DFT results

When a recoiling S atom in WS2 (2H polytype, bonded to 3 W, 150-atom cell at 0 K, at r2SCAN+rVV10's lattice, kicked along [-1 0.04 0.96 0.42], 4° from pointing at a bonded neighbour, on a line that passes 0.2 Å from the W atom 2.4 Å ahead, one trajectory after a recoil of 17.2 eV) is calculated with RPBE on r2SCAN geometries (remark: not checked against measurements), the stored energy of the relaxed damage is 6.43 eV.
We ran r2SCAN+rVV10 on an N atom (in C2H6N; bonded to 2 C, and to Ti of the surface) of the adsorbed product of the step W(NtBu)2(NMe2)2 → W(NtBu)2(NMe2)* + NMe2* on bare TiN(100) (coverage 0.86 per nm²) (remark: the product may have lower forms) and found that its d_N-C is 1.44 Å, its bond length between adsorbate N and surface Ti is 1.97 Å and its perpendicular height above the outermost heavy atom of the adsorbate-free substrate is 2.1 Å.
When the Ca<sub>Ga</sub>-Fe<sub>Ga</sub> complex in beta-Ga<sub>2</sub>O<sub>3</sub> [C2/m] (in its lowest form at each charge) is calculated with DD-r2SCAN (remark: the supercell may bias an open shell's anisotropy; not checked against measurements), the lowest principal value of the defect elastic dipole, q = +1, Fermi energy at the valence-band maximum (expansion positive) is 8.8 eV, the intermediate principal value of the elastic dipole tensor (positive = expansive) for charge state +1, Fermi level at the VBM is 9.3 eV and the largest principal value of the elastic dipole tensor in charge state +1 with the Fermi level at the VBM (positive for lattice expansion) is 14.3 eV.
When Si0.5Ge0.5(100)-(2×1), with one H on each dimer atom, after adsorbing 2.4 HCl per nm² (1.23 nm² cell) is calculated with HSE06//r2SCAN+rVV10 (remark: a rebuilt layer, which a real surface needn't reach; one random arrangement of the alloy; r2SCAN+rVV10 missed its lab check on level shifts), the change in the vacuum level from the unmodified surface, with potentials aligned deep in the slab is 0.36 eV.